Simulation summary

CrMnFeGe (Imm2, orthorhombic); DFT (r2SCAN); closest Cr–Mn contact distance: 2.54 Å; closest Fe–Ge contact distance: 2.62 Å
Am₄Ti₄O₉S₄ (Cm, monoclinic); DFT (r2SCAN); closest Ti–O contact distance: 1.81 Å; closest Am–O contact distance: 2.37 Å; closest Ti–S contact distance: 2.49 Å
LaMnSb₃ (Pbcm, orthorhombic); r2SCAN+rVV10; closest Mn–Sb contact distance: 2.72 Å; shortest Sb–Sb distance: 3.10 Å; closest La–Sb contact distance: 3.32 Å
ZnMnAsO₆ (P3̄1c, trigonal); r2SCAN+U; closest As–O contact distance: 1.83 Å; closest Mn–O contact distance: 1.88 Å; closest Zn–O contact distance: 2.10 Å
V₁₁FeB₈ (P2/m, monoclinic); DFT (r2SCAN); shortest B–B distance: 1.77 Å; closest V–B contact distance: 2.25 Å; closest Fe–B contact distance: 2.27 Å
Rb₂NaAgBr₄ (Imma, orthorhombic); r2SCAN+rVV10; closest Ag–Br contact distance: 2.96 Å; closest Na–Br contact distance: 2.99 Å; closest Rb–Br contact distance: 3.32 Å
Sc4SnC2Se (P-6m2); DFT (r2SCAN); closest Sc–C contact distance: 2.31 Å; closest Sc–Se contact distance: 2.73 Å; closest Sc–Sn contact distance: 3.18 Å
C₇H₁₁NO₇ (P2₁, monoclinic); r2SCAN+rVV10; closest H–O contact distance: 0.97 Å; closest H–N contact distance: 1.03 Å; closest C–H contact distance: 1.08 Å; closest C–O contact distance: 1.22 Å